Computed values

We ran DFT-LDA on In substituting for Hg in a sheet of HgI2 (1 in 8) and found that its electron work function is 5.01 eV.

We ran r2SCAN+SOC on the (100) surface of Zr2TaSi2 [P4/mbm] (10.2 Å film) (remark: doubtful: it includes the strain energy of another functional's geometry) and found that its E_surf is 2.70 J/m2.

When Sc3Ni2In4 [P-6] is calculated with DFT (PBEsol), the density of states within about 0.4 eV of the Fermi energy is 0.430 states/eV per atom.

When a thallium atom occupying a potassium lattice site (Tl_K) in Cl6K2LiSc [I4/m] (on 1 of 10 sublattice sites) is calculated with r2SCAN meta-GGA, the cell parameter a is 6.955 angstrom, the cell length c is 10.26 angstrom, the average bond length at the dopant site (8 nearest neighbors) is 3.375 angstrom and the atomic volume change ΔΩ/Ω_0 is 0.194 %.

We ran MS1 on the (100) facet of PPt3Y [I4mm] (7.9 Å thick layer) and found that its electron work function is 4.07 eV.

When La3P2 [R-3m] is calculated with HSE06 hybrid DFT, the calculated energy band gap is 0.00 eV.

When neutral antisite rhodium on the tungsten sublattice (Rh_W) (site 1 of 2) in Co2RhW [Amm2] (32-atom supercell) is calculated with HSE06 hybrid DFT, the density of states within about 0.4 eV of the Fermi energy is 0.410 states/eV per atom, the spin polarization P close to the Fermi level is 8.01 %, the net μ_spin per cell is 24.12 μ_B and the highest spin moment of any atom is 1.931 μ_B.

When the (11-20) facet of ordered InP0.75As0.25 [R3m] (4.2 Å thick layer) is calculated with DFT (PBEsol), the ionisation energy is 5.32 eV.

We ran HSEsol on a rhenium atom occupying a gold lattice site (Re_Au) in Au2Nb [P6/mmm] (8.33% Re substitution) and found that its density of states within about 0.4 eV of the Fermi energy is 0.397 states/eV per atom.

When AsMo3P6SbW [Cm] is calculated with HSE06 hybrid DFT, the volume is 15.5 Å³ per atom.

When a neutral sulfur vacancy (V_S) (site 6 of 8) in Hf2S8TiZr [P3m1] (36-atom supercell) is calculated with vdW-DF-C09 (remark: doubtful: the moment doesn't fit the electron count, so bands are partly filled on this k-mesh), the net μ_spin per cell is 1.893 μ_B and the highest spin moment of any atom is 0.552 μ_B.

When the (11-20) facet of AsGa3In2Sb4 [R3m] (4.4 Å thick layer) is calculated with HSE06 hybrid DFT, the calculated smallest direct gap is 1.955 eV.